{"formula": "As3Co2Fe2S5", "sg": "P1", "xc": "r2SCAN meta-GGA", "average volume per atom [Å³ per atom]": 14.3}